DFT results

| compound | system | functional | remark | distance from the attacked P to the double bond's O [Å] | P···N separation of the attacked centre and the guest molecule's N [Å] | separation between the incoming molecule's N and the transferred H [Å] | distance from the double bond's O to the transferred H [Å] |
|---|---|---|---|---|---|---|---|
| Si$_{32}$P$_{4}$O$_{74}$ model of phosphosilicate glass with one phosphorus atom per eight silicon atoms | reaction P=O + NH3 → P(NH2)-OH of one molecule with one P=O bond, at one 1.46 Å bond picked as typical, with the attacked P bonded to O at 1.46, O at 1.55, O at 1.57 and O at 1.57 Å, and the double bond's O to 1 P, in the product | r2SCAN+rVV10 | the glass is a bond-switching model | 1.66 | 1.66 | 2.50 | 0.97 |
| borophosphosilicate glass (BPSG) with 3 B and 2 P atoms per 14 Si atoms (Si$_{28}$B$_{6}$P$_{4}$O$_{75}$ cell) | reaction P=O + NH3 → P(NH2)-OH of one molecule with one P=O bond, at one 1.45 Å bond picked as typical, with the attacked P bonded to O at 1.45, O at 1.56, O at 1.56 and O at 1.58 Å, and the double bond's O to 1 P, with the molecule beside it, before it reacts | r2SCAN+rVV10 | the glass is a bond-switching model; other bonds change too | 1.46 | 3.27 | 1.02 | 2.71 |